DFT results

BiTlAg$_{2}$Cl$_{6}$ (space group R3, no. 146) | BLYP | average electronic part of the relative permittivity: 4.211 | n$_{avg}$ (long-wavelength limit, mean over directions): 2.052 | linear birefringence (e-ray index minus o-ray index): -0.035
Nb3MoAl2C2 (space group P3m1) | PET-OMAD-S (machine-learned potential) | enthalpy of formation: -0.49 eV atom⁻¹
In$_{2}$LiAgSe$_{4}$ (space group I$\bar{4}$, no. 82) | DFT (LDA) (remark: doubtful: it includes the strain energy of another functional's geometry) | enthalpy of formation: -0.58 eV atom⁻¹
monoclinic aluminum orthoniobate, -2% (001) biaxial strain | AM05 | calculated energy band gap: 3.63 eV